According to GFN1-xTB (tight binding), GaAl2P3 (Cmc21) (Cmc21 order with 56% unlike pairs) has a cell volume per atom of 21.7 A^3/atom.
At the HSE06@PBE level, In2AlN3 (indium aluminum nitride) (P-3m1) (uniaxial strain ∥ [11-20]: -2.4%) shows a calculated minimum direct band gap of 1.830 eV.
According to PBEsol, intermetallic MnNi3Al2 (P4/mmm) (uniaxial strain ∥ [100]: -1.5%) has a cell volume per atom of 11.7 A^3/atom.
According to MEAM (force field), MnFe2CoNi8 (P4/mmm) (-3% uniaxial strain along [001]) has an elastic strain energy of 5.639 meV atom⁻¹ and a uniaxial stress (tension positive) of -5.269 GPa.